HCO adsorbed on Rh(111) precovered with 9.9 F per nm², 1.01 nm² cell | rev-vdW-DF2 | minimum bond length from adsorbed-species carbon to surface rhodium 1.97 Å | minimum bond length from adsorbed-species oxygen to surface rhodium 2.13 Å | length of the C–H bond in the adsorbed state 1.11 Å | length of the C–O bond in the adsorbed state 1.23 Å
CH2CHCH2 adsorbed on Si-terminated MnP-type RhSi(011) (axes b < a < c) precovered with 6.3 Cl per nm², 1.58 nm² cell | rev-vdW-DF2 | minimum bond length from adsorbed-species carbon to surface rhodium 2.44 Å | minimum bond length from adsorbed-species carbon to surface silicon 1.94 Å | longest C–H bond in the adsorbed species 1.10 Å | largest C-C bond length inside the adsorbate 1.47 Å